Relaxed structures from a DFT study of interstitial H in amorphous In-Ga-Sn oxide (In:Ga:Sn = 1:1:1)

They can include metastable forms and reference structures, such as a clean host or a free molecule. Learned potentials proposed many of the starting structures, and made any amorphous part.

A periodic cell (Ga19HIn19O95Sn19, charge -1), relaxed in r2SCAN:
153
Lattice="12.4358 0 0 0 12.4358 0 0 0 12.4358" pbc="T T T"
O 8.031 2.247 0.021
In 8.171 10.351 0.069
O 1.236 2.059 0.217
O 10.908 9.923 0.235
In 2.072 3.996 0.31
O 0.802 11.872 0.384
O 8.761 12.298 0.549
O 2.156 6.229 0.635
O 9.6 7.776 0.636
O 6.807 8.798 0.56
Ga 2.437 10.549 0.56
O 0.06 4.71 0.828
O 6.134 11.426 0.821
O 6.028 4.176 0.87
O 3.903 9.364 0.858
Sn 6.921 0.903 1.022
O 10.828 1.374 1.02
O 4.987 6.883 0.956
Ga 7.855 7.285 1.037
H 12.199 4.005 1.431
O 0.032 7.624 1.415
O 8.473 5.512 1.558
Sn 0.27 0.877 1.726
Sn 10.856 8.77 1.903
O 5.513 1.655 2.228
Ga 1.043 6.269 2.207
O 9.137 10.011 2.224
O 3.013 3.791 2.276
In 4.935 10.56 2.32
O 2.368 10.816 2.388
Sn 10.203 2.97 2.506
Sn 5.054 3.564 2.526
O 12.297 2.647 2.731
O 7.699 0.553 2.849
O 1.946 1.186 2.802
In 9.577 12.103 2.78
In 4.4 7.198 2.898
O 11.661 11.96 2.947
O 7.526 7.458 3.032
O 7.203 3.505 3.217
O 2.293 7.206 3.316
O 5.388 5.414 3.442
Sn 7.872 5.417 3.412
O 0.569 5.044 3.467
O 4.162 9.084 3.603
O 0.041 9.28 3.615
O 6.589 10.271 3.677
Sn 1.574 3.23 3.779
O 10.158 8.041 3.755
Sn 2.13 9.368 3.768
O 4.405 11.948 3.896
Ga 2.657 0.056 4.041
O 9.775 1.565 3.987
Sn 8.296 9.213 3.982
Sn 6.818 1.746 4.207
O 9.59 4.593 4.31
O 4.995 2.722 4.462
O 9.35 10.912 4.767
In 12.028 11.181 4.925
O 2.944 4.462 5.015
Ga 11.616 8.206 4.952
O 1.755 11.131 4.952
Ga 5.631 11.136 5.05
O 2.358 1.703 5.195
In 11.535 5.013 5.17
Ga 5.44 5.381 5.334
O 6.678 0.157 5.447
O 7.314 5.604 5.369
O 0.289 3.349 5.464
In 2.293 6.442 5.549
O 0.128 6.763 5.474
O 4.655 6.982 5.61
O 2.251 8.566 5.602
O 11.962 0.693 5.697
Ga 10.238 1.423 5.731
O 7.613 2.532 5.936
O 7.795 9.074 5.947
Sn 3.816 2.881 6.108
O 11.35 9.543 6.134
Sn 8.664 4.288 6.22
O 4.899 10.057 6.31
O 10.072 5.779 6.589
Ga 8.706 10.959 6.567
O 10.223 3.043 6.687
O 5.258 4.203 6.712
Sn 0.793 1.842 6.778
In 6.012 8.246 6.774
O 9.445 0.311 6.948
Ga 3.055 9.52 6.915
O 4.588 1.245 7.007
In 6.776 1.037 7.416
O 2.263 3.136 7.431
O 1.844 0.438 7.749
O 2.149 6.357 7.677
O 7.325 11.511 7.778
O 11.984 11.283 7.929
O 1.338 9.327 7.997
O 8.22 4.384 8.144
O 4.148 8.508 8.107
Ga 11.29 9.527 8.067
O 11.641 7.596 8.223
O 9.502 10.256 8.197
O 3.251 10.938 8.172
Ga 10.374 6.21 8.338
O 6.195 6.498 8.313
Ga 3.638 0.438 8.354
O 11.962 1.926 8.382
Sn 6.267 4.451 8.522
Ga 1.027 7.581 8.524
Ga 1.312 11.184 8.459
Ga 10.447 3.056 8.581
In 10.643 0.16 8.735
O 6.595 9.172 8.735
O 6.198 2.443 8.835
In 3.828 6.721 9.048
Ga 4.87 10.091 8.951
O 4.253 4.684 9.144
O 11.105 4.671 9.112
In 2.427 3.733 9.338
Ga 7.901 10.453 9.288
O 5.058 12.042 9.344
O 9.537 1.798 9.641
O 9.256 6.88 9.604
O 3.263 1.746 9.878
In 7.255 7.448 9.944
O 11.547 9.497 10.028
O 1.985 7.284 10.128
O 1.125 11.707 10.215
In 5.139 2.622 10.638
O 6.469 4.331 10.64
O 8.459 9.173 10.715
O 1.176 4.225 10.784
O 5.017 7.121 10.805
O 4.912 9.778 10.813
O 7.334 11.463 10.768
O 10.808 12.296 10.86
In 10.259 8.147 11.033
In 11.65 4.697 11.198
O 11.841 6.77 11.202
In 2.052 0.74 11.348
Sn 5.346 11.682 11.327
Sn 12.159 10.83 11.41
Sn 9.743 1.404 11.729
O 10.036 3.572 11.704
O 3.869 4.05 11.681
O 7.362 6.353 11.84
O 5.622 1.144 11.882
Sn 1.106 7.485 11.929
Sn 5.308 5.477 11.983
O 1.288 9.455 12.003
O 3.45 11.856 12.109
Ga 5.093 8.477 12.223
In 8.117 4.319 12.278

A periodic cell (Ga19HIn19O95Sn19, charge -1), relaxed in HSE06:
153
Lattice="12.4358 0 0 0 12.4358 0 0 0 12.4358" pbc="T T T"
O 8.033 2.236 0.011
In 8.156 10.353 0.065
O 1.274 2.038 0.226
O 10.912 9.926 0.249
In 2.079 3.984 0.307
O 0.799 11.861 0.393
O 6.809 8.786 0.549
O 8.754 12.294 0.546
O 9.589 7.783 0.618
Ga 2.442 10.526 0.558
O 2.124 6.237 0.651
O 0.071 4.689 0.827
O 3.913 9.34 0.842
O 6.13 11.43 0.835
O 6.003 4.186 0.862
O 4.978 6.862 0.9
Sn 6.935 0.896 1.029
O 10.85 1.377 1.007
Ga 7.855 7.27 1.017
H 12.214 3.99 1.433
O 12.424 7.615 1.421
O 8.474 5.499 1.536
Sn 0.279 0.866 1.724
Sn 10.825 8.764 1.891
O 5.56 1.694 2.244
Ga 0.987 6.258 2.209
O 9.129 10.008 2.234
O 3.005 3.777 2.274
In 4.939 10.509 2.314
O 2.389 10.78 2.379
Sn 10.226 2.925 2.505
Sn 5.051 3.596 2.534
O 12.314 2.634 2.716
O 7.741 0.618 2.849
O 1.932 1.172 2.817
In 4.278 7.151 2.774
In 9.566 12.076 2.84
O 7.594 7.435 3.018
O 11.654 11.966 2.954
O 7.16 3.567 3.245
O 2.24 7.199 3.316
Sn 7.948 5.419 3.408
O 0.527 5.024 3.459
O 5.278 5.443 3.451
O 4.16 9.009 3.563
O 0.086 9.301 3.63
O 6.587 10.257 3.666
Sn 1.56 3.234 3.784
O 10.188 8.08 3.755
Sn 2.151 9.362 3.771
O 4.411 11.916 3.861
Ga 2.687 0.067 4.038
O 9.835 1.54 4.004
Sn 8.285 9.196 3.988
Sn 6.787 1.773 4.186
O 9.608 4.601 4.33
O 4.964 2.725 4.45
O 9.282 10.898 4.772
Ga 11.65 8.24 4.949
O 1.803 11.136 4.943
In 12.104 11.194 4.904
O 2.88 4.46 5.027
Ga 5.636 11.132 5.031
O 2.361 1.717 5.195
In 11.549 5.022 5.182
Ga 5.46 5.417 5.322
O 7.329 5.598 5.337
O 6.63 0.188 5.421
O 0.268 3.333 5.463
O 0.132 6.774 5.462
In 2.311 6.459 5.575
O 2.272 8.575 5.6
O 12.002 0.674 5.726
Ga 10.282 1.413 5.747
O 4.636 6.959 5.729
O 7.606 2.529 5.91
O 7.769 9.026 5.928
Sn 3.804 2.911 6.102
O 11.381 9.589 6.123
Sn 8.659 4.279 6.216
O 4.897 10.055 6.288
O 10.086 5.745 6.606
Ga 8.725 10.979 6.579
O 10.196 3.026 6.704
O 5.261 4.21 6.684
Sn 0.817 1.85 6.781
In 6.001 8.254 6.784
Ga 3.07 9.53 6.914
O 9.512 0.287 6.96
O 4.564 1.275 7.013
In 6.735 1.057 7.383
O 2.27 3.138 7.45
O 2.137 6.391 7.686
O 1.837 0.446 7.776
O 7.345 11.555 7.771
O 1.359 9.343 7.997
O 11.981 11.277 7.992
O 8.178 4.388 8.116
O 4.147 8.53 8.125
Ga 11.266 9.54 8.068
O 11.64 7.619 8.216
O 9.473 10.212 8.18
O 3.26 10.954 8.163
Ga 10.383 6.221 8.339
O 6.209 6.503 8.327
Ga 3.636 0.448 8.36
O 11.978 1.949 8.367
Sn 6.239 4.46 8.507
Ga 1.023 7.611 8.533
Ga 1.319 11.184 8.48
Ga 10.463 3.069 8.58
O 6.586 9.191 8.733
In 10.685 0.201 8.753
O 6.178 2.453 8.82
In 3.813 6.741 9.04
Ga 4.862 10.102 8.967
O 4.239 4.714 9.119
O 11.088 4.683 9.133
Ga 7.89 10.46 9.28
In 2.452 3.718 9.365
O 5.042 12.045 9.367
O 9.262 6.903 9.591
O 9.58 1.814 9.662
O 3.271 1.742 9.898
In 7.266 7.451 9.928
O 11.538 9.496 10.046
O 1.967 7.293 10.14
O 1.135 11.692 10.24
In 5.159 2.599 10.639
O 6.458 4.311 10.628
O 8.453 9.175 10.715
O 1.171 4.202 10.785
O 5.021 7.114 10.783
O 4.917 9.786 10.819
O 7.319 11.451 10.77
O 10.82 12.306 10.871
In 10.252 8.15 11.027
In 11.653 4.691 11.206
O 11.828 6.763 11.22
Sn 5.348 11.679 11.341
In 2.067 0.719 11.361
Sn 12.153 10.828 11.422
Sn 9.752 1.407 11.741
O 10.037 3.576 11.72
O 3.865 4.048 11.651
O 7.359 6.335 11.82
O 5.626 1.136 11.899
Sn 5.314 5.462 11.941
Sn 1.087 7.482 11.935
O 1.273 9.441 12.022
O 3.454 11.837 12.112
Ga 5.103 8.465 12.196
In 8.113 4.304 12.28

A periodic cell (Ga19In19O95Sn19), relaxed in r2SCAN:
152
Lattice="12.4358 0 0 0 12.4358 0 0 0 12.4358" pbc="T T T"
In 8.162 10.488 0.082
O 1.141 2.093 0.211
O 10.857 9.893 0.204
In 1.987 4.008 0.358
O 0.741 11.922 0.386
O 6.761 8.939 0.639
Ga 2.436 10.669 0.583
O 8.839 12.415 0.611
O 12.25 4.624 0.73
O 2.053 6.191 0.653
O 9.632 7.683 0.709
O 3.923 9.547 0.834
O 6.147 11.529 0.752
Sn 6.819 1.058 0.96
O 10.802 1.84 1.01
O 4.868 7.023 1.015
Ga 7.829 7.463 0.995
O 6.303 4.482 1.11
O 9.253 4.704 1.385
O 0.019 7.65 1.441
O 5.122 1.797 1.64
Sn 0.174 0.928 1.72
Sn 10.841 8.803 1.916
Sn 10.972 3.762 1.975
O 9.123 10.057 2.243
O 2.944 3.781 2.303
Ga 1.064 6.331 2.265
In 5.091 10.552 2.293
O 2.249 10.847 2.419
Sn 5.055 3.505 2.529
O 1.884 1.155 2.75
O 7.593 6.935 2.736
O 7.365 0.455 2.803
In 9.431 12.309 2.768
O 12.237 2.549 2.948
O 11.506 12.041 2.872
O 7.24 3.279 3.109
Sn 8.145 5.044 3.061
In 4.511 7.179 3.071
O 0.433 4.988 3.319
O 2.309 7.183 3.376
O 5.212 5.27 3.5
O 4.147 9.123 3.539
O 0.005 9.275 3.62
Sn 1.597 3.207 3.775
O 10.027 4.457 3.778
O 10.096 8.095 3.788
Sn 2.134 9.348 3.778
O 6.62 10.163 3.756
O 4.433 11.922 3.833
Ga 2.637 12.386 3.886
Sn 8.451 9.398 4.091
O 9.277 1.509 4.207
Sn 7.159 1.702 4.386
O 5.143 2.542 4.404
O 9.451 11.042 4.806
O 1.725 11.099 4.946
In 11.966 11.188 4.862
O 2.906 4.445 4.998
Ga 11.596 8.191 4.968
O 2.397 1.683 5.119
O 7.569 5.311 5.07
Ga 5.626 11.187 5.059
In 11.507 4.929 5.185
Ga 5.699 5.394 5.272
O 0.085 6.711 5.426
O 5.096 7.095 5.414
O 0.368 3.389 5.502
O 6.786 0.084 5.551
O 11.948 0.728 5.589
In 2.204 6.363 5.58
O 2.348 8.485 5.606
Ga 10.219 1.393 5.741
Sn 3.909 2.856 5.992
O 7.921 9.168 6.016
O 11.339 9.535 6.129
O 7.505 2.553 6.205
O 4.911 10.116 6.347
Sn 8.607 4.234 6.397
O 10.004 5.747 6.517
Ga 8.734 11.038 6.642
Sn 0.85 1.802 6.696
O 10.23 3.062 6.662
O 5.243 4.306 6.672
In 6.083 8.343 6.78
Ga 3.051 9.506 6.932
O 9.527 0.305 7.023
O 4.585 1.222 6.98
O 2.36 3.059 7.35
In 6.659 0.984 7.591
O 1.84 0.396 7.701
O 2.142 6.293 7.73
O 12.002 11.272 7.902
O 7.372 11.523 7.873
O 1.332 9.292 7.981
O 4.171 8.493 8.088
Ga 11.299 9.521 8.061
O 11.643 7.582 8.183
O 3.232 10.921 8.204
Ga 3.601 0.476 8.345
O 12.041 1.927 8.336
O 8.158 4.503 8.269
Ga 10.357 6.221 8.293
O 6.139 6.51 8.349
O 9.53 10.252 8.252
Ga 1.316 11.16 8.464
Ga 10.548 3.03 8.591
Sn 6.172 4.476 8.557
Ga 1.026 7.563 8.56
O 6.622 9.169 8.743
In 10.709 0.142 8.781
O 6.063 2.507 8.888
Ga 4.884 10.115 8.91
O 11.19 4.698 8.987
In 3.86 6.757 9.134
In 2.301 3.818 9.171
O 4.188 4.689 9.263
Ga 7.941 10.428 9.333
O 5.08 12.076 9.26
O 9.564 1.77 9.569
O 9.261 6.883 9.597
O 3.174 1.802 9.855
In 7.248 7.434 9.96
O 11.553 9.502 10.029
O 2.009 7.331 10.164
O 1.087 11.723 10.205
In 4.966 2.739 10.695
O 6.413 4.43 10.7
O 1.235 4.267 10.768
O 8.426 9.139 10.799
O 4.911 9.826 10.776
O 7.37 11.469 10.768
O 5.102 7.158 10.876
O 10.837 12.355 10.929
In 11.687 4.753 11.104
O 11.858 6.829 11.149
In 10.248 8.162 11.061
In 1.976 0.802 11.321
Sn 5.334 11.736 11.271
O 10.031 3.589 11.373
Sn 12.153 10.829 11.424
O 5.825 1.175 11.594
Sn 9.739 1.487 11.706
O 3.952 4.096 11.987
In 8.163 4.343 12.022
O 7.447 6.394 11.95
Sn 1.089 7.527 11.96
O 1.288 9.499 12.058
O 3.428 11.962 12.057
Sn 5.351 5.554 12.166
Ga 5.054 8.562 12.236
O 8.045 2.316 12.428
